- monoclinic VAgOF4 (P21/c, no. 14): r²SCAN formation energy from the elements -2.5 eV atom⁻¹
- KLa2Cl7 (Cmmm): r2SCAN+rVV10 formation energy from the elements -2.7 eV atom⁻¹